DFT results

[HSE06] an O vacancy near the interface of HfO2/SiO2 on Si0.75Ge0.25(001) strained to Si, 0.7 Å into the amorphous SiO2 from interface 1, the upper (001) face of Si0.75Ge0.25 against SiO2, total charge 0, reaction: Si-Si + HF → Si-F + H-Si (remark: one path at one site in one model; not checked against measurements): energy change from the isolated neutral site and gaseous HF to the initial state = -0.16 eV, apparent reaction barrier measured from the isolated neutral site and gaseous HF = 1.09 eV
[HSE06] oxygen vacancy near the interface between nitrided SiO₂ and the polar faces of 4H-SiC, 2.3 Å into the amorphous SiO2 from interface 1, the Si face, (0001), of 4H-SiC against nitrided SiO2, total charge 0, reaction: among the atoms of Si-Si + HF, a step that breaks Si-Si and F-H and forms Si-H, Si-H and Si-F (remark: one path at one site in one model; not checked against measurements): energy change from the isolated neutral site and gaseous HF to the initial state = 0.28 eV, EFS relative to neutral site + HF(g) = 0.49 eV